Simulation summary

When Sr2CrO2Cl2 [I4/mmm] is calculated with r2SCAN+rVV10 (remark: not the ground state), the direction-averaged hole mass mh (harmonic mean) is 1.769 m_0 and the largest on-site spin moment is 3.157 Bohr magnetons.
When HfS4Se6Ti4 [#156] (-3.6% uniaxial strain along [1-100], other dimensions held) is calculated with HSE06+D3(BJ), the D(E) averaged from about 0.4 eV below to about 0.4 eV above EF is 0.172 states/eV per atom, the energy relative to the unstrained structure is 12.63 meV per atom and the σ (uniaxial, tension positive) is -5.603 GPa.
We ran r²SCAN on Cd3Mg3Se5Te [#156] and found that its cell parameter a is 4.332 Å, its c-axis length is 21.10 Å, its density is 4.516 g/cm3 and its ⟨dNN⟩ is 2.620 Å.
When CdNi6Ta [#123] is calculated with HISS+SOC, the calculated electronic band gap is 0.00 eV.
When Tl2Au2Se3S [Amm2] (+1.2% uniaxial strain along [010]) is calculated with PBEsol, the volume is 25.7 Å3/atom.
We ran r2SCAN+D3(BJ)-ATM on Be3ZnTe4 [P-43m] and found that its volume is 23.7 Å3/atom.
When Cd4S5Te2Zn3 [#160] (at 4.5 GPa) is calculated with Stillinger-Weber (force field), the lowest zone-center optical phonon frequency (negative if imaginary) is 32.43 1/cm.
We ran PBEsol on Ni3Se4V [#215] and found that its formation enthalpy is -0.46 eV/atom.